Computed values

Task: estimate the HSE result for the (010) facet of sodium aluminum iodide (NaAlI4) (Pnma) (top layer a half layer of I, then NaAlI2, from the bulk band edges).
Answer: electron affinity 2.75 eV

Q: What does HSE give for Fe on Ga's site next to Ge on Ga's site in wurtzite GaN (P63mc)?
A: The binding energy (positive if they attract) (Fe_Ga(0) + Ge_Ga(+1) → Fe_Ga–Ge_Ga(+1)) is 0.01 eV and the binding energy (positive if they attract) (Fe_Ga(-1) + Ge_Ga(+1) → Fe_Ga–Ge_Ga(0)) is 0.55 eV.

Task: estimate the r²SCAN result for a disordered solid solution of Nb3Se3S (P63/m).
Answer: mean nearest neighbour distances (Nb–Se) 2.66 Å and mean nearest neighbour distances (Nb–S) 2.57 Å

Task: estimate the r²SCAN result for a dilute Mn dopant in D03 AlCu3 (remark: it replaces Cu; with a chemical potential of -0.06 eV for the replaced atom).
Answer: heat of solution from its element -0.02 eV

Task: estimate the HSE result for a random alloy of Cu0.5Ag0.5AlTe2 (I-42d).
Answer: gaps to the conduction edge at other points (zone-boundary point k = (0.5, 0.5, 0)) 2.45 eV and gaps to the conduction edge at other points (near k = (0.06, 0, 1)) 2.61 eV

Task: estimate the r2SCAN with HSE06 band edges result for Mg vacancy in Mg6ZrO8 (Fm-3m) (remark: The perfect crystal gains by a distortion that a defect or a carrier set off in another calculation, so it is probably unstable at 0 K, and these numbers are for the undistorted form).
Answer: emission width at 300 K (electron capture at charge -1) 0.74 eV

Task: estimate the r2SCAN with HSE06 band edges result for N at the S position (N(S)) in monoclinic copper germanium sulphide (site 4a at 0.38 0.08 0.13, in the growth that favours it most).
Answer: formation energy with Fermi level in mid gap 1.88 eV

Q: What does r²SCAN give for a neutral C vacancy in Zr4Al3C6 (P63/mmc) (site 2a at 0 0 0, C-rich)?
A: The formation energy is 1.61 eV.

Q: What does HSE give for the (001) facet of sodium tetrahydroxidozincate (Na2Zn(OH)4) (P21/c) (top layer H (out of OH), then O, H, Na, O (out of OH) and Zn, from the bulk band edges)?
A: The ionization potential is 6.29 eV.

Q: What does r2SCAN with HSE06 band edges give for a vacancy on the Ba sublattice (V(Ba)) in BaO9Te4 (C2/c) (in the growth that favours it most) (remark: further charges may be stable)?
A: The formation energy with Fermi level in mid gap is 1.04 eV.

Task: estimate the r2SCAN with HSE06 band edges result for Al at the Ti position (Al(Ti)) in O4SnTi (I41md) (in the growth that favours it most) (remark: further charges may be stable).
Answer: formation energy with Fermi level at valence band top (charge +1) 2.06 eV, formation energy with Fermi level at valence band top (charge 0) 1.56 eV and formation energy with Fermi level at valence band top (charge -1) 2.12 eV

Task: estimate the r2SCAN+U result for the (10-1) facet of H2Mn3O16P4Sr2 (P21/c) (top layer O, then O and Sr).
Answer: surface energy 0.87 J/m²

Task: estimate the r2SCAN+U result for the (10-10) facet of majindeite (Mg2Mo3O8) (top layer a half layer of O, then O).
Answer: filled surface states above valence top 1.58 eV, empty surface states below conduction bottom 0.42 eV and tensile surface stress averaged over directions 1.0 N/m

Task: estimate the r²SCAN result for the (011) facet of Bi3IrO7 (Cmcm) (top layer O, then 2 O).
Answer: work function 4.90 eV

Task: estimate the HSE result for S on O's site next to interstitial Li in monoclinic HfO2 (P21/c) (remark: a level of S_O–Li_i may be missing).
Answer: binding energy (positive if they attract) (Fermi level at mid-gap) 0.09 eV

Q: What does r2SCAN with HSE06 band edges give for a vacancy on the Si sublattice (V(Si)) in Ca2O10Si2TiZr (P-1) (remark: further charges may be stable)?
A: The emission width at 300 K (electron capture at charge -3) is 0.73 eV.

Q: What does r²SCAN give for the (10-11) surface of Au2InGa2 (P63/mmc) (ending in InGa over Au and, on the other side, ending in Ga over Ga)?
A: The mean surface energy is 0.91 J/m² and the mean tensile surface stress averaged over directions is 0.0 N/m.

Task: estimate the r²SCAN result for the (001) facet of Cu2GaMnS4 (I-42m) (top layer a half layer of Cu, then 2 S).
Answer: surface energy 0.56 J/m²

Task: estimate the r²SCAN result for the (11-2) facet of Ag2NiO2 (C2/m) (top layer AgO, then Ni).
Answer: work function 4.63 eV

Task: estimate the r2SCAN with HSE06 band edges result for Li at the Sr position (Li(Sr)) in GaO5ScSr2 (Ima2) (in the growth that favours it most) (remark: further charges may be stable).
Answer: formation energy with Fermi level at valence band top (charge 0) 2.12 eV and formation energy with Fermi level at valence band top (charge -1) 2.97 eV

Q: What does r2SCAN+rVV10 with HSE06 band edges give for a H interstitial defect (H(i)) in LaPS4 (I41/acd) (remark: further charges may be stable)?
A: The emission width at 300 K (hole capture at charge -1) is 0.54 eV.

Q: What does HSE give for a vacancy on the Ba sublattice (V(Ba)) in Ba2HfO6Ti (P4mm)?
A: The transition level above valence band (+2/+1) is 0.59 eV and the transition level below conduction band (+2/+1) is 3.47 eV.

Q: What does r²SCAN give for a dilute Si solute in L10 FePt (P4/mmm) (remark: it replaces Fe)?
A: The heat of solution at saturation is 0.19 eV and the change of volume is 0.6 Å³ per solute atom.

Task: estimate the r²SCAN result for a defect pair of Mg at the Si position and Ga at the Si position (Mg(Si)–Ga(Si)) in 4H-carborundum (remark: at or just beyond a band edge in HSE06).
Answer: transition level above valence band (+1/0) -0.17 eV

Q: What does HSE give for a H interstitial defect (H(i)) in copper aluminium disulphide (CuAlS2) (P-4m2)?
A: The transition level above valence band (+1/-1) is 1.10 eV and the transition level below conduction band (+1/-1) is 1.66 eV.

Q: What does r2SCAN with HSE06 band edges give for C at the O position (C(O)) in B5Lu3O12 (Pmna) (site 4g at 0.25 0.66 0.25, in the growth that favours it most) (remark: further charges may be stable)?
A: The formation energy with Fermi level in mid gap is 4.24 eV.

Task: estimate the r2SCAN+rVV10 result for the (10-1) surface of GeAsTe3 (P21/m) (ending in Te over Te and Ge).
Answer: surface energy 0.22 J/m²

Q: What does r2SCAN with HSE06 band edges give for interstitial Ta (Ta(i)) in Ag2O11Ta4 (R-3c) (in equilibrium with the phases into which the crystal would decompose) (remark: further charges may be stable)?
A: The formation energy with Fermi level in mid gap is 5.60 eV.

Q: What does r²SCAN give for the (10-10) facet of AlGaPt4Sc2 (P-3m1) (top layer a half layer of GaAl, then ScPt2)?
A: The outer atoms move out from slab middle (Ga) is -0.10 Å and the outer atoms move out from slab middle (Al) is -0.23 Å.

Q: What does PBE0 give for C at the O position (C(O)) in β-gallium sesquioxide (remark: C_O(+5) may not be converged)?
A: The transition level above valence band (+5/+4) is 0.91 eV.

Q: What does r²SCAN give for the (111) facet of L12 Pd3V (top layer Pd3V, then Pd3V)?
A: The tensile surface stress averaged over directions is 1.7 N/m.

Q: What does r2SCAN with HSE06 band edges give for a vacancy on the P sublattice (V(P)) in boron subphosphide (B6P) (R-3m)?
A: The zero phonon line (electron capture at charge 0) is 1.86 eV, the relaxation energy (electron capture at charge 0) is 1.21 eV, the emission peak if radiative (electron capture at charge 0) is 0.65 eV and the emission width at 300 K (electron capture at charge 0) is 0.61 eV.